DFT results

| crystal | symmetry | system | method | remark | result |
|---|---|---|---|---|---|
| one substitutional indium atom on the molybdenum sublattice 4.6 Å beneath the Mo/Si-terminated (110) facet of tetragonal-phase MoSi2 | - | - | BEEF-vdW on rescaled rev-vdW-DF2 geometries | the same calculation in rev-vdW-DF2 missed its lab check on pure metals | substitutional impurity formation energy (μ_In set by gaseous InH3 minus 3/2 H2, μ_Mo by bulk solid Mo) 3.25 eV |
| Ru2Al3 | I4/mmm, #139 | C trapped at a vacancy of Al, the lowest of the inequivalent Al sites, C next to 4 Ru and 1 Al | DFT-r2SCAN | not checked against measurements | ZPE-uncorrected E_bind(C_i–vacancy) with attraction taken as positive 2.29 eV; interstitial C–vacancy binding energy including zero-point energy (positive = attractive) 2.31 eV |
| TS for inward diffusion of N at Ru(10-11) | - | the most weakly bound atom of an adsorbed layer of 10.6 N atoms/nm² (7 per cell), with the others left on the surface, between its most stable site up to 2.15 Å deep and that 2.15 to 4.3 Å deep | rev-vdW-DF2 | - | maximum host-atom displacement induced by all N atoms in the cell 0.32 Å; host-lattice strain energy per cell due to all N atoms 3.08 eV |
| Ti2AlN | P63/mmc, #194 | Cl trapped at a vacancy of N, Cl next to 6 Ti, including the vacancy's formation, Cl taken from HCl with release of H2, removed N referred to the pure element | PBEsol on rescaled r²SCAN geometries | not checked against measurements | energy of solution ΔE_sol (ZPE not included) 5.26 eV; dissolution energy with r2SCAN zero-point correction 5.29 eV |
| ZrSiO4 | I41/amd | K on Si's site | DFT-r2SCAN | - | potassium Bader net charge at a total defect charge of +2 0.80 e; potassium Bader net charge at a total defect charge of +1 0.80 e; potassium Bader net charge at a total defect charge of 0 0.80 e; potassium Bader net charge at a total defect charge of -1 0.80 e; potassium Bader net charge at a total defect charge of -3 0.77 e |
| perovskite (BaTiO3)_8 containing 6 Ba-site Ca and 6 Ti-site Hf | - | one quasi-random cell, stress-free, space group Cc | DD-PBE0 on r²SCAN+rVV10 geometries | not checked against measurements | calculated VBM–CBM gap 5.26 eV |
| amorphous In-Zn oxide (In:Zn = 5:1) | - | Zn atom (bonded to 4 O; 3.83 Å from the defect) at an O vacancy (charge 0; the missing O was bonded to 3 In; nearest metals In at 1.7 Å, In at 1.8 Å, In at 2.1 Å, In at 3.5 Å and In at 3.8 Å) | DFT-r2SCAN | not checked against measurements; a learned potential made the glass; it may ionize in a larger cell; with the core hole its sign may differ | initial-state contribution to the Zn 1s binding energy shift from the average over Zn atoms in the defect-free film 0.03 eV; initial-state ΔBE(Zn 1s) vs. the same atom without the defect 0.18 eV |
| entrance-channel complex of the gas-phase Ni(CH2CHCH2)2 + Ga(CH3)3 → Ni(CH2CHCH2)(CH3) + Ga(CH2CHCH2)(CH3)2 exchange reaction | - | singlet | ωB97M-V//ωB97X-D3(BJ) | not checked against measurements | enthalpy relative to the separated reactants at 298 K -20.5 kJ mol⁻¹ |
| clean (111) surface of rhodium | - | C atom (bonded to 3 H and S) of intact adsorbed MeSH, coverage 1.01 per nm² | PBEsol ΔSCF on r²SCAN+rVV10 geometries | its lab check passed, but had no case like this; at best metastable, as a reacted form is lower | EB(C 1s) (EF = 0, calibrated to one experimental line) 284.89 eV |
| H interstitial in amorphous In-Sb-O (In:Sb = 5:1) | - | - | HISS | a learned potential made the glass; not checked against measurements; some of its traps are shallow in r2SCAN, and may ionise in a larger cell | site-to-site spread (1σ) in the energy of an OH group next to two trapped electrons, referenced to the hydride, for charge state -1 0.43 eV |
| zinc-blende SiGe | F-43m | vacancy of Si next to interstitial O, an ordered alloy, net spin 1 μB at charge -1 and 0 μB at charge -2 | DFT-r2SCAN | the same atoms are lower as another defect; such values missed their lab check | PL band width W(0 K) for hole capture by the -2 state 0.10 eV |
| the reaction SiH3* → SiH2* + H* on Si/Ti-terminated C54-TiSi2(131) (axes a < b < c) | - | - | r²SCAN+rVV10//rev-vdW-DF2 | not checked against measurements | reaction energy with each species adsorbed separately -0.07 eV |